Calculated properties

Crystal  Space group  System  Method  Density of states within about 0.2 eV of the Fermi level [states/eV per atom]  Energy relative to the unstrained cell [meV/atom]  Uniaxial stress, positive in tension [GPa]
tetragonal RuCuAl4  I422  +1% [110] uniaxial strain, lateral dimensions fixed  DFT (PBE)  0.514  0.881  1.901